rev-vdW-DF2 run on clean Al(111) single-crystal surface, ordered monolayer of the phosphonic acid C12H27O3P (R-PO(OH)2 → RPO3* + H2, R = dodecyl), 4.84 × 10¹⁴ molecules/cm², 1 per cell (remark: not checked against measurements; a thicker slab binds a little more weakly; the molecules pull a cation off the surface, and may etch it) finished: reaction energy per molecule relative to the uncoated surface and gas-phase molecules (negative = favorable) = -4.81 eV, area-normalized reaction energy with respect to the uncoated substrate and the vapor (negative values favorable) = -23.3 eV/nm²
DFT-r2SCAN run on amorphous In-Zn oxide (In:Zn = 5:1), O atom (bonded to 3 In at 2.11 Å), defect-free, quenched sample 5 (remark: such values missed their lab check; a learned potential made the glass) finished: ¹⁷O quadrupole coupling constant (C_Q) = 3.25 MHz, asymmetry parameter η of the electric field gradient tensor = 0.44
LAK on r²SCAN geometries run on anatase TiO₂ (I41/amd) with Ta/(Ta+Ti) = 1.56% (4.6×10²⁰ cm⁻³), periodic dopants in charge state q = 0, undoped lattice parameters from r2SCAN, w/o SOC (remark: the same calculation in HSE06 missed its lab check) finished: rigid-band conductivity effective mass of the pure host at the same free-electron density = 0.801 m_0, unscreened plasma frequency ħω_p (rigid-band model of the undoped host, same electron density) = 0.887 eV
r²SCAN-D4/SMD//B3LYP-D4 with 12 explicit outer waters run on reaction [Ce(C₂H₅NO₂)(OH)(H₂O)₅]³⁺ ⇌ [CeO(C₂H₅NO₂)(H₂O)₅]²⁺ + H⁺ in aqueous solution, ligand, in any protonation state: glycinate (remark: the same calculation in ωB97M-V/SMD missed its lab check; the method's mean absolute error on like measurements is 2.6 log units; a species may have a lower form) finished: pKa value at 25 °C = 0.4
r²SCAN molecular dynamics run on bare monoclinic HfO2(-111), one impact of a neutral 25 eV Br atom, incident along the normal, aimed at a point 0.1 Å from the highest Hf atom, on a line that passes 1.69 Å from O at the top and 0.10 Å from Hf 0.9 Å below the top, slab at 0 K, depths below the host's highest atom, negative above it (remark: one trajectory, not a mean) finished: depth of the incident particle at 1.2 fs = -3.66 Å, depth of the incident particle at 9.2 fs = -3.03 Å, depth of the incident particle at 17.3 fs = -2.40 Å, depth of the incident particle at 25.3 fs = -1.77 Å, depth of the incident particle at 33.5 fs = -1.14 Å, depth of the incident particle at 42.8 fs = -0.66 Å
ωB97M-V//ωB97X-D3(BJ) run on vapor-phase ligand metathesis of MoH(O)₂Br with AlH₃ giving MoH₂(O)₂ and AlH₂Br (remark: not checked against measurements) finished: relative enthalpy ΔH of the singlet TS in step 1 of 2 at 298 K (separated reactants as zero) = -94.6 kJ/mol
PBEsol on HSE06 geometries run on MgO (Fm-3m), B on Mg's site next to Na on Mg's site, charge +1, spin 1/2, about C1 symmetry finished: sum of B atomic spin populations = 0.00 electrons, sum of Mg atomic spin populations = -0.01 electrons, sum of Na atomic spin populations = 0.00 electrons, sum of O atomic spin populations = 1.01 electrons
ωB97X-D3(BJ) run on transition state of the gas-phase abstraction Ir(EtCp)(CO)2 + O → Ir(cyclo[C(CHCH3)CHCHCHCH])(CO)2 + OH, triplet pathway finished: imaginary frequency ν‡ (absolute value) = 1652 1/cm, iridium–oxygen interatomic distance for the additional bond joining the reactants = 2.49 Å, Mayer bond order (MBO) of the additional Ir–O bond linking the reactants = 0.39, Hirshfeld partial charge summed over the first reactant's atoms = 0.30 e, summed atomic spin populations Σρ_spin of the reactant 1 fragment = 0.90
RPBE at r²SCAN's lattice run on bixbyite In₂O₃ (Ia3̄), pair made of an oxygen self-interstitial and molybdenum replacing indium, charge 0, C1 symmetry, local vibrational mode: the 2nd highest of 6 (remark: its lab check passed, but had no case like this) finished: harmonic vibrational frequency = 702 1/cm
TASK run on Ga vacancy near the interface of Si₃N₄ on polar Al₀.₂₅Ga₀.₇₅N, 0.7 Å from interface 1 toward the Al₀.₂₅Ga₀.₇₅N bulk, metal-polar (0001) Al₀.₂₅Ga₀.₇₅N/Si₃N₄ boundary, bonds to 4 N (remark: one site in one model; a metastable level in HSE06; includes a wider rearrangement of the stack; the same calculation in HSE06 missed its lab check) finished: thermodynamic charge transition level ε(+2/+1) referenced to the Al₀.₂₅Ga₀.₇₅N valence band maximum = 0.13 eV, thermodynamic charge transition level ε(+1/0) referenced to the Al₀.₂₅Ga₀.₇₅N valence band maximum = 1.52 eV
DFT-r2SCAN run on Os (P6₃/mmc), nitrogen in an interstitial position, ground-state configuration, N adjacent to 4 Os finished: ħω_min of the three N normal modes (frozen host) = 91 meV, ħω_2 of N in the frozen host (ω1 ≤ ω2 ≤ ω3) = 91 meV, highest N vibrational frequency ħω in the rigid-lattice approximation = 113 meV
r²SCAN on r²SCAN+rVV10 geometries run on β-Si₃N₄ (0001) surface without adsorbates, Xe atom (bonded to Si of the surface) of reacted XeF2 (split into Xe (on Si) and 2 × F (on Si)), adsorbed at an areal density of 0.67/nm² (remark: the surface is metastable, as it has a lower form; other products may be lower) finished: Bader atomic charge q(Xe) in the electronic ground state = 0.10 e
LAK with a full core hole on r²SCAN geometries run on amorphous Ga-Zn mixed oxide with a molar Ga-to-Zn ratio of 1:5, O atom (neighbours Ga at 1.83 Å (which has 4 O), Zn at 1.94 Å (4 O), Zn at 1.98 Å (5 O)), quenched structure 5, no defects, broadening of 1 eV, energy axis shifted so the ZnO peak matches experiment (remark: not checked against measurements; a learned potential made the glass) finished: O K-edge absorption intensity at the top of peak 1 of 3 (as a cross section) = 1.04 Mb, absolute height of the 2nd of 3 peaks in the oxygen K-edge absorption spectrum = 0.43 Mb, oxygen K-edge X-ray absorption cross section at peak 3 of 3 = 0.39 Mb
rev-vdW-DF2 run on AlCl3 adsorbed on Al/Sc-terminated Al3Sc(111) precovered with 5.2 I per nm², 1.16 nm² cell (remark: this method missed its lab check on clean surfaces; it binds differently on the clean surface) finished: coverage-induced change in adsorption energy from the clean surface (positive if weaker) = 0.82 eV
ωB97M-V/SMD//B3LYP-D4 run on aqueous cleavage of the Si-Si bond of SiH(OH)-Si on an edge of a ten-atom cage cut from silicon and capped with H, as on a (100) face (a cluster model of silicon) by acid hydrolysis with H3O⁺, 3 more waters included explicitly, 1 mol dm⁻³ etchant, proceeds directly with no adduct (remark: this method missed its lab check; the change with temperature is unreliable; probably too high, as the hydronium must stay beside the bond) finished: Δ‡G at 80 °C (greatest increase from the reactants or any preceding local minimum) = 144.9 kJ/mol, log10 k (Eyring, per bond, k in s⁻¹, 80 °C, 1 M etchant) = -8.6, Δ‡G at 160 °C (greatest increase from the reactants or any preceding local minimum) = 163.1 kJ/mol, log10 k (Eyring, per bond, k in s⁻¹, 160 °C, 1 M etchant) = -6.7
LAK on r²SCAN geometries run on amorphous indium gallium zinc oxide with an atomic ratio of In:Ga:Zn = 2:1:3, O atom (bonded to 3 In; 3.00 Å from the defect) at an O vacancy (charge +2; the missing O was bonded to 2 In and 1 Zn; nearest metals Zn at 2.1 Å, In at 2.4 Å, In at 2.8 Å, Zn at 3.1 Å and Zn at 3.1 Å) (remark: such values missed their lab check; a learned potential made the glass; includes a lasting rearrangement of the glass) finished: ¹⁷O quadrupole coupling constant (C_Q) = 4.07 MHz
RPBE//rev-vdW-DF2 run on CH3 adsorbed on Rh(111) precovered with 1.3 hfac per nm², 1.57 nm² cell, hfac: hexafluoroacetylacetonate (remark: the same calculation in rev-vdW-DF2 missed its lab check on clean surfaces; the clean surface's cell may differ in width) finished: coverage-induced change in adsorption energy from the clean surface (positive if weaker) = -0.10 eV
r²SCAN on r²SCAN+rVV10 geometries run on clean TiN(100), intact adsorbed BMe3, adsorbed at an areal density of 0.86/nm² finished: work function Φ of the adsorbate/substrate system = 2.88 eV
DFT-r2SCAN run on zircon (ZrSiO₄), cerium replacing silicon finished: closest cerium–oxygen distance, charge state +2 = 2.00 Å, magnitude of the Ce displacement from its lattice site for defect charge +2 = 0.64 Å, closest cerium–oxygen distance, charge state +1 = 1.92 Å, magnitude of the Ce displacement from its lattice site for defect charge +1 = 0.67 Å, closest cerium–oxygen distance, charge state 0 = 1.98 Å, magnitude of the Ce displacement from its lattice site for defect charge 0 = 0.73 Å
DFT-PBEsol run on uncovered (111) face of iridium, band of the antisymmetric C-H stretch of CH3 bonded to N (the 3rd highest in wavenumber of 3 such; 3 modes per cell) at the reacting site after the step Hf(NMe2)4 → Hf(NMe2)3* + NMe2*, simulation cell of 1.0 nm² (remark: not checked against measurements; the product may have lower forms) finished: IR intensity per cell with the field normal to the surface = 16 km/mol
DFT-r2SCAN run on V_Ga near the interface of pseudomorphic Al₀.₂₅Ga₀.₇₅N on GaN(0001), 6.1 Å into the Al0.25Ga0.75N from interface 2, the N face, (000-1), of GaN against Al0.25Ga0.75N, at a site bonded to 4 N, Fermi level at the VBM of GaN, against α-Ga (remark: one site in one model; not checked against measurements) finished: E_f (q = 0) = 7.44 eV, E_f (q = -1) = 8.30 eV, E_f (q = -2) = 9.51 eV, E_f (q = -3) = 11.12 eV
HSE06 on r²SCAN geometries run on amorphous In-Ga-Zn oxide (In:Ga:Zn = 1:3:2), O atom (neighbours Ga at 1.85 Å (which has 4 O), Ga at 1.90 Å (4 O), Zn at 2.19 Å (5 O), Ga at 2.26 Å (5 O); 3.11 Å from the defect) at an O vacancy with one H 3.9 Å away (charge -1; as H on metal; the missing O was bonded to 1 Ga and 3 Zn; the metals nearest to the vacant site are Ga at 1.6 Å, Zn at 1.6 Å, Ga at 2.0 Å, Ga at 3.2 Å and Ga at 3.3 Å) (remark: such values missed their lab check; a learned potential made the glass; it may ionize in a larger cell; metals trap two of the electrons, and in HSE06 such forms are almost never as stable as charge +1) finished: ¹⁷O quadrupole coupling constant (C_Q) = 4.48 MHz, asymmetry parameter η of the electric field gradient tensor = 0.74
r²SCAN+rVV10 run on α-cristobalite SiO₂(101) surface with 4.9 single silanol groups per nm², gain peak (mostly the O-H stretch of OH bonded to Si) in the infrared difference spectrum (after less before, reacting groups only, field normal to the surface, 20 cm-1 line width) of the step O-HfCl3* + tBuOH → O-HfCl2(OtBu)* + HCl (earlier: HfCl4 binds at O-H and loses Cl as HCl), simulation cell of 1.6 nm² (remark: such values missed their lab check in r2SCAN+rVV10; the product may have lower forms) finished: harmonic frequency = 3814 1/cm
HSE06 on r²SCAN geometries run on amorphous Ga2O3, O atom (bonded to 3 Ga at 1.83 to 1.91 Å) (the 4th highest in coupling of 5 such), defect-free, quenched sample 5 (remark: such values missed their lab check; a learned potential made the glass) finished: ¹⁷O quadrupole coupling constant (C_Q) = 5.90 MHz
r²SCAN+rVV10 on rev-vdW-DF2 geometries run on clean Co(0001) single-crystal surface, ordered monolayer of the thiol C12H10S (R-SH → RS* + ½ H2, R = biphenyl-4-yl), 3.17 × 10¹⁴ molecules/cm², 1 per cell (remark: not checked against measurements) finished: reaction energy per molecule relative to the uncoated surface and gas-phase molecules (negative = favorable) = -2.46 eV, WF of the uncoated surface = 5.14 eV
RPBE//r²SCAN+rVV10 run on β-phase ZrF₄(100), ligand transfer F* + AlCl(CH3)2 → Cl* + AlF(CH3)2, which hands Cl to a top Zr atom (originally bonded to 6 F), cell area 1.54 nm² (remark: r2SCAN+rVV10 missed its lab check on barriers; a higher saddle may lie on the way; a lower path may exist; a more strongly bound state lies off this path) finished: overall activation barrier including product desorption (maximum energy increase from any state to a subsequent one) = 0.43 eV
LAK on r²SCAN geometries run on amorphous In-Ga-Zn oxide (In:Ga:Zn = 1:4:1), O atom (bonded to 1 In and 2 Ga; 2.73 Å from the defect) at an O vacancy with one H 3.1 Å away (charge -1; as H on metal; the missing O was bonded to 3 Ga; the metals nearest to the vacant site are Ga at 1.6 Å, Ga at 2.3 Å, Ga at 2.6 Å, Ga at 3.0 Å and Zn at 3.2 Å) (remark: such values missed their lab check; a learned potential made the glass; it may ionize in a larger cell; metals trap two of the electrons, and in HSE06 such forms are almost never as stable as charge +1; includes a lasting rearrangement of the glass) finished: ¹⁷O quadrupole coupling constant (C_Q) = 4.21 MHz
DFT-r2SCAN run on amorphous In-Ga-Zn oxide (In:Ga:Zn = 3:1:1), Zn atom (bonded to 4 O; 3.64 Å from the defect) at an O vacancy with one H 2.8 Å away (charge -1; as H on metal; the missing O was bonded to 3 In; the metals nearest to the vacant site are In at 1.6 Å, In at 1.8 Å, In at 2.3 Å, In at 3.2 Å and Ga at 3.6 Å) (remark: such values missed their lab check; a learned potential made the glass; it may ionize in a larger cell; metals trap two of the electrons, and in HSE06 such forms are almost never as stable as charge +1) finished: nuclear quadrupole coupling constant C_Q of ⁶⁷Zn = 24.2 MHz, asymmetry parameter η of the electric field gradient tensor = 0.65
transition-state theory on HSE06-D3(BJ)//r²SCAN+rVV10 run on Ge(001) 2×1 surface without co-adsorbates, reaction SiH3* → SiH2* + H* (decomposition of an adsorbed fragment; the group's H moves to a surface Ge atom that is three or more bonds from its site, and its Si atom bonds to a surface Ge atom that is two bonds from its site) at the two atoms of one dimer (Ge-SiH3 and Sn-H), surface supercell of 2.56 nm² (remark: r2SCAN+rVV10 missed its lab check on barriers; a bare dimer is flat rather than buckled in some state; a spin crossing wasn't calculated; a structure isn't fully relaxed) finished: common logarithm of the reaction rate constant over the barrier (s⁻¹) at T = 300 °C = 1.8, common logarithm of the reaction rate constant over the barrier (s⁻¹) at T = 400 °C = 3.4, common logarithm of the reaction rate constant over the barrier (s⁻¹) at T = 500 °C = 4.6
HSE06 on r²SCAN geometries run on GaSb (F-43m), interstitial Be at the Ga core of the 90° Shockley partial, Burgers vector 1/6⟨112⟩, line along ⟨110⟩, glide plane (111), core structure: glide set, with the double-period reconstruction, one defect per 17.3 Å of line (remark: the same calculation in r2SCAN missed its lab check in Si; the core shifts or is rebuilt, so it depends on the defects' spacing; an electronic state is unsure) finished: defect–dislocation binding energy at EF = EV + 0.1 eV, positive for attraction = 1.02 eV, defect–dislocation binding energy at EF = EV + 0.68 eV, positive for attraction = 0.61 eV
RPBE//rev-vdW-DF2 run on reaction Ni(tmeda)Cl* + AlH3Cl* → NiH(tmeda)Cl* + AlH2Cl* on Al-terminated Ni2Al3(10-11), tmeda: tetramethylethylenediamine (remark: this method puts whole depositions too far uphill) finished: ΔE of reaction with adsorbates at infinite separation = 0.09 eV
DFT-r2SCAN run on polar orthorhombic (Pca21) HfO₂ with La on 6.25% of the cation sites and compensating vacancies on 1.56% of the O sites, ε = 0% (biaxial), (001) film, Hf₃₀La₂O₆₃ SQS supercell, uniform P reversal along the tetragonal-mediated path (remark: the same calculation in r2SCAN+rVV10 missed its lab check; the tetragonal structure is distorted; real films switch at far lower fields) finished: intrinsic coercive field from the maximum slope of the switching path, forward = 15.2 MV/cm, backward intrinsic coercive field (maximum-slope estimate from the switching path) = 10.1 MV/cm